First-principles data

Fe$_{7}$Ni$_{2}$ (space group P$\bar{3}$1m) by r2SCAN+rVV10 => net magnetic moment μ 2.3 μ_B/atom